First-principles data

r2SCAN run on pristine (-111) facet of m-HfO2, recoil ejection of Hf from the surface, momentum imparted along the outward normal to Hf lying 0.91 Å below the uppermost atom and held to the surface by 6 Hf-O bonds, 1.31 nm² surface cell at 0 K (remark: not checked against measurements) finished: E_removal (neutral Hf to infinite separation, unrelaxed) = 24.62 eV
PBEsol on r2SCAN geometries run on Si0.5Ge0.5(100)-(2×1), with one Cl on each dimer atom, recoil ejection of Cl from the surface, kick along the outward normal to the Cl atom, which has 1 Cl-Si bond to the surface and lies 0.11 Å below the highest atom, 1.22 nm² cell at 0 K (remark: not checked against measurements) finished: E_removal (neutral Cl to infinite separation, unrelaxed) = 4.34 eV
r2SCAN run on Si(100)-(2×1), with one H on each dimer atom, then modified (H replaced by F: 5.1 per nm²), recoil ejection of SiF from the surface, kick along the outward normal to the group SiF as a whole, which has 3 Si-Si bonds to the surface and whose Si lies 1.52 Å below the highest atom, 1.18 nm² cell at 0 K (remark: this method missed its lab check on differences between elements' cohesive energies) finished: frozen-geometry removal energy E_rem of neutral SiF = 6.33 eV
r2SCAN+rVV10 on r2SCAN geometries run on α-cristobalite SiO2(101) with 4.9 Si-CH3 per nm², recoil ejection of O from the surface, kick along the outward normal to the O atom, which has 2 O-Si bonds to the surface and lies 2.45 Å below the highest atom, 1.63 nm² cell at 0 K (remark: not checked against measurements) finished: E_removal (neutral O to infinite separation, unrelaxed) = 9.58 eV
PBEsol on r2SCAN geometries run on bare α-Al2O3(0001), recoil ejection of Al from the surface, momentum imparted along the outward normal to Al lying 1.01 Å below the uppermost atom and held to the surface by 6 Al-O bonds, 1.37 nm² surface cell at 0 K (remark: not checked against measurements) finished: E_removal (neutral Al to infinite separation, unrelaxed) = 16.45 eV
RPBE on r2SCAN geometries run on amorphous Si3N4 with NH2 and NH (rearranged configuration), recoil ejection of NH from the surface, 1.16 nm² cell, 0 K, initial velocity along the outward normal given to the whole NH unit, which is anchored by 2 N-Si bonds and whose N sits 2.12 Å below the top atom (remark: not checked against measurements; a learned potential made the glass) finished: frozen-geometry removal energy E_rem of neutral NH = 6.73 eV
PBEsol on r2SCAN geometries run on (100) surface of TiN, initially bare, with 5.6 oxygen atoms added per square nanometer, recoil ejection of O from the surface, PKA: outermost O with 2 O–Ti bonds to the surface, direction: outward normal, cell: 0.71 nm², temperature: 0 K (remark: not checked against measurements) finished: E_removal (neutral O to infinite separation, unrelaxed) = 9.07 eV
RPBE on r2SCAN geometries run on clean Ru(0001) + 4.0 Cl/nm², recoil ejection of Cl from the surface, PKA: outermost Cl with 3 Cl–Ru bonds to the surface, direction: outward normal, cell: 0.76 nm², temperature: 0 K (remark: the same calculation in r2SCAN missed its lab check on differences between elements' cohesive energies) finished: E_removal (neutral Cl to infinite separation, unrelaxed) = 3.39 eV
RPBE on r2SCAN geometries run on clean Cu(111) + 6.1 Br/nm², recoil ejection of Br from the surface, PKA: outermost Br with 3 Br–Cu bonds to the surface, direction: outward normal, cell: 0.66 nm², temperature: 0 K (remark: the same calculation in r2SCAN missed its lab check on differences between elements' cohesive energies) finished: E_removal (neutral Br to infinite separation, unrelaxed) = 2.53 eV
r2SCAN+rVV10 on r2SCAN geometries run on pristine Ag(111), recoil ejection of Ag from the surface, kick along the outward normal to the Ag atom, which has 9 Ag-Ag bonds to the surface and is outermost, 0.86 nm² cell at 0 K (remark: the same calculation in r2SCAN missed its lab check on differences between elements' cohesive energies) finished: E_removal (neutral Ag to infinite separation, unrelaxed) = 3.81 eV
PBEsol on r2SCAN geometries run on rearranged form of amorphous InGaZnO4 with OH, recoil ejection of OH from the surface, center-of-mass impulse on OH along the outward normal, with its O atom 1.33 Å below the highest atom and 1 O-Ga bond to the substrate, cell area 1.16 nm², T = 0 K (remark: not checked against measurements; a learned potential made the glass) finished: frozen-geometry removal energy E_rem of neutral OH = 4.79 eV
RPBE on r2SCAN geometries run on initially bare W(110), then modified (added F: 3.5 per nm²), recoil ejection of F from the surface, kick along the outward normal to the F atom, which has 2 F-W bonds to the surface and is outermost, 0.85 nm² cell at 0 K (remark: the same calculation in r2SCAN missed its lab check on differences between elements' cohesive energies) finished: E_removal (neutral F to infinite separation, unrelaxed) = 4.81 eV